Computed values

At the HSE06 level, TiIr<sub>2</sub>Sn [I4/mmm, tetragonal] shows a density of states within about 0.4 eV of the Fermi energy of 0.133 states/eV per atom and a maximum phonon frequency at Γ (simulation cell) of 318.9 cm^-1.